{"compound": "copper", "space_group": "Fm3̄m", "system": "cadmium diffusion via vacancies, Cu-site substitutional–vacancy pair, vacancy also on the Cu site", "method": "PBEsol on r2SCAN geometries", "remark": "the same calculation in r2SCAN missed its lab check on differences between solutes", "activation energy of diffusion with equilibrium vacancies [eV]": 1.82, "activation energy of diffusion at a fixed vacancy concentration [eV]": 0.57}
{"compound": "Re", "space_group": "P63/mmc", "system": "Hf migration by the vacancy mechanism, on Re's site, paired with a vacancy of Re", "method": "optB86b-vdW on r2SCAN geometries", "remark": "the same calculation in r2SCAN missed its lab check on differences between solutes", "activation energy of diffusion with equilibrium vacancies [eV]": 4.54, "activation energy of diffusion at a fixed vacancy concentration [eV]": 1.20}
{"compound": "dinickel silicide", "space_group": "Pnma", "system": "aluminum diffusion via vacancies, substitutional on the Ni site, paired with a Ni vacancy, b < a < c setting, chemical potentials limited by the elemental phases or spontaneous vacancy formation, competing compounds neglected", "method": "RPBE on r2SCAN geometries", "remark": "the same calculation in r2SCAN missed its lab check; diffusion in real samples may be far faster", "Ni-rich activation energy for diffusion via equilibrium vacancies [eV]": 2.18, "Si-rich activation energy for diffusion via equilibrium vacancies [eV]": 1.41}
{"compound": "zirconium disilicide", "space_group": "Cmcm", "system": "cobalt diffusion via vacancies, replacing Zr, paired with a vacancy on the Zr sublattice, axis lengths c < a < b, element-rich limits from the pure elements or spontaneous vacancy formation, ignoring other compounds", "method": "PBEsol on r2SCAN geometries", "remark": "the same calculation in r2SCAN missed its lab check; diffusion in real samples may be far faster", "Zr-rich activation energy for diffusion via equilibrium vacancies [eV]": 6.64, "Si-rich activation energy for diffusion via equilibrium vacancies [eV]": 4.36}
{"compound": "iridium monosilicide", "space_group": "Pnma", "system": "yttrium diffusion via vacancies, substitutional on the Ir site, paired with an Ir vacancy, b < a < c setting, chemical potentials limited by the elemental phases or spontaneous vacancy formation, competing compounds neglected", "method": "r²SCAN", "remark": "this method missed its lab check; the whole cell distorts, so it may depend on the cell's size; an upper bound; diffusion in real samples may be far faster", "Ir-rich activation energy for diffusion via equilibrium vacancies [eV]": 3.49, "Si-rich activation energy for diffusion via equilibrium vacancies [eV]": 2.03}
{"compound": "vanadium nitride", "space_group": "P6̄m2", "system": "palladium diffusion via vacancies, at a V lattice site with a paired V vacancy, rich limits bounded by the pure elements or by spontaneously forming vacancies, no competing compounds included", "method": "optB86b-vdW on r2SCAN geometries", "remark": "the same calculation in r2SCAN missed its lab check; a structure wasn't relaxed in its final electronic state; diffusion in real samples may be far faster", "V-rich activation energy for diffusion via equilibrium vacancies [eV]": 7.03, "N-rich activation energy for diffusion via equilibrium vacancies [eV]": 4.30}
{"compound": "cobalt disilicide", "space_group": "Fm3̄m", "system": "scandium diffusion via vacancies, solute Sc substituted for Co plus an Co vacancy as the starting pair, whose minimum-energy configuration has Sc on the Si site, rich conditions bounded by the pure elements or by vacancies forming spontaneously, ignoring competing phases", "method": "r²SCAN", "remark": "this method missed its lab check; diffusion in real samples may be far faster", "Co-rich activation energy for diffusion via equilibrium vacancies [eV]": 2.92, "Si-rich activation energy for diffusion via equilibrium vacancies [eV]": 1.69}
{"compound": "Ni₂Al₃", "space_group": "P3̄m1", "system": "palladium diffusion via vacancies, Ni-substitutional, in a pair with V_Ni, rich limits at Δμi = 0 or zero vacancy formation energy, whichever is reached first, without other compounds", "method": "PBEsol on r2SCAN geometries", "remark": "the same calculation in r2SCAN missed its lab check; the whole cell distorts, so it may depend on the cell's size; diffusion in real samples may be far faster", "Ni-rich activation energy for diffusion via equilibrium vacancies [eV]": 4.52, "Al-rich activation energy for diffusion via equilibrium vacancies [eV]": 2.97}
{"compound": "Ti₂AlN", "space_group": "P6₃/mmc", "system": "lithium diffusion via vacancies, Al-site substitutional–vacancy pair, vacancy also on the Al site", "method": "r²SCAN", "remark": "this method missed its lab check; diffusion in real samples may be far faster", "activation energy of diffusion with equilibrium vacancies, referenced to bulk Al [eV]": 4.13}
{"compound": "vanadium aluminum carbide", "space_group": "P6₃/mmc", "system": "silver diffusion via vacancies, Al-site substitutional–vacancy pair, vacancy also on the Al site", "method": "RPBE on r2SCAN geometries", "remark": "the same calculation in r2SCAN missed its lab check; diffusion in real samples may be far faster", "activation energy of diffusion with equilibrium vacancies, referenced to bulk Al [eV]": 3.45}
{"compound": "RuTi", "space_group": "Pm-3m", "system": "Os migration by the vacancy mechanism, on Ru's site, paired with a vacancy of Ru, rich limits set by the pure elements or spontaneous vacancies, ignoring other compounds", "method": "optB86b-vdW on r2SCAN geometries", "remark": "the same calculation in r2SCAN missed its lab check; diffusion in real samples may be far faster", "Ru-rich activation energy for diffusion via equilibrium vacancies [eV]": 7.54, "Ti-rich activation energy for diffusion via equilibrium vacancies [eV]": 6.02}
{"compound": "titanium monosilicide", "space_group": "Pnma", "system": "cobalt diffusion via vacancies, Ti-site substitution plus Ti vacancy, b < c < a cell convention, element-rich limits at the elemental phases or spontaneous vacancy onset, ignoring other compounds", "method": "PBEsol on r2SCAN geometries", "remark": "the same calculation in r2SCAN missed its lab check; diffusion in real samples may be far faster", "Ti-rich activation energy for diffusion via equilibrium vacancies [eV]": 6.26, "Si-rich activation energy for diffusion via equilibrium vacancies [eV]": 4.55}